DFT results

When B2 C1 Hf2 [R-3m, #166] is calculated with r²SCAN, the enthalpy of formation is -1.06 eV atom⁻¹.